{"formula": "amorphous InGaZnO4 of low density (5.24 g/cm³)", "case": "O atom (bonded to 2 In and 1 Zn; 2.01 Å from the defect) at an O vacancy holding one H (charge +1; as H on metal; the missing O was bonded to 2 In, 1 Ga and 1 Zn; nearest metals Ga at 1.8 Å, Zn at 2.0 Å, In at 2.5 Å, In at 3.1 Å and In at 3.7 Å)", "xc": "LAK on r2SCAN geometries", "remark": "such values missed their lab check; a learned potential made the glass", "¹⁷O quadrupolar coupling constant C_Q [MHz]": 4.76}